First-principles data

DFT-r2SCAN run on Ni3Au3Sn2 (space group R-3m, no. 166), +2% biaxial strain in the (10-10) plane finished: DOS near EF (about ±0.2 eV) = 0.434 states/eV per atom, E_strain = 2.203 meV/atom, mean in-plane stress (negative in compression) = 1.500 GPa
BLYP run on ThTe2I2, two-dimensional (2D) nanosheet finished: VBM depth below vacuum = 5.26 eV
DFT-PBE run on Fe6GaSn (space group P4/mmm), at 10 GPa finished: magnetic moment per atom = 1.66 μB per atom
DFT-PBE run on Co4Al3Fe (space group Im-3m, no. 229) finished: volume per atom = 11.6 A^3/atom